Computed values

Crystal & Space group & System & measured & Theory & Remark & Result \\
\hline
AlBN2 & P3m1 & - & - & GGA-PBEsol & - & hole effective mass (harmonic mean over directions) 1.052 m₀ \\
MoO$_{2}$ & - & free-standing 2D crystal, ε$_{biax}$ = +2% in plane & - & GGA-PBEsol & - & EA 5.9 eV \\
LiO$_{6}$RbTa$_{2}$ & #225 & pressurized to 2.5 GPa & - & AM05 & - & conduction-band effective mass 0.38 m₀ \\
In2GaTe2Se & P3m1 & -4.5% biaxial strain in the (0001) plane & - & PET-OMAD-S (machine-learned potential) & - & E$_{strain}$ 22.60 meV atom⁻¹; mean in-plane normal stress in the tension-positive convention -3.100 GPa \\
Li$_{7}$Mg & #187 & ε$_{biax}$ = +2.4% in the (0001) plane & - & MEAM (force field) & - & E$_{strain}$ 2.290 meV atom⁻¹; mean in-plane normal stress in the tension-positive convention 0.728 GPa \\
O$_{4}$SiTi & #164 & lattice fixed to that of GeSiO$_{4}$ & - & r²SCAN & - & calculated energy band gap 4.3 eV \\
LiO$_{6}$PTe & #74 & - & - & r²SCAN & - & conduction-band effective mass 0.51 m₀ \\
Ag$_{2}$In$_{2}$Sn & #8 & ε$_{biax}$ = +2% in the (100) plane & - & GGA-PBEsol & - & length of lattice vector a 9.813 Å; b lattice parameter 4.375 Å; c-axis lattice parameter 6.895 Å; density 8.719 g/cm^3; mean nearest-neighbor separation 3.005 Å; shortest In–X distance (X in the first shell) 2.974 Å \\
Hf4Sn2SiGeO16 & Pmmm & - & - & GGA-PBE & - & hole effective mass (harmonic mean over directions) 1.750 m₀ \\
Hg$_{4}$MgSe$_{3}$Te$_{2}$ & #160 & - & - & SCAN & doubtful: it includes the strain energy of another functional's geometry & formation energy -0.4 eV per atom \\
MnSeO4 & Cmcm & - & ordered moment 4.76 μB (α, NiSO4 type, for Mn, 5 K, neutron diffraction) & rev-vdW-DF2 & - & highest spin moment of any atom 4.420 μB; energy per atom referenced to the Pnma structure -0.80 meV atom⁻¹ \\
NiPdZn$_{2}$ & #47 & applied [100]–[001] shear of +1.2% & - & optB86b-vdW & - & DOS near E$_{F}$ (about ±0.2 eV) 0.276 states/eV per atom; ⟨v$_{F}$⟩ 8.055 10⁵ m/s; E$_{strain}$ 0.268 meV atom⁻¹; τ$_{shear}$ 0.598 GPa \\
cubic perovskite KO$_{3}$Ta & - & ε$_{biax}$ = -1.2% in the (001) plane & - & PET-OMat-S (machine-learned potential) & - & E$_{strain}$ 5.532 meV atom⁻¹; mean in-plane normal stress in the tension-positive convention -5.848 GPa \\
B2 CoTi & #221 & - & - & WC & - & DOS near E$_{F}$ (about ±0.2 eV) 0.984 states/eV per atom; ⟨v$_{F}$⟩ 3.231 10⁵ m/s; spin polarisation of the electronic states near the Fermi level 28.89 %; highest spin moment of any atom 0.865 μB \\
hexagonal GaN & - & ε$_{biax}$ = +4.5% in the (0001) plane & unstrained GaN (P63mc): band gap 3.5 eV (bulk) & r²SCAN & - & calculated energy band gap 1.7 eV \\
Mo$_{3}$NbO$_{8}$ & #65 & - & - & GGA-PBEsol & - & formation energy -2.2 eV per atom \\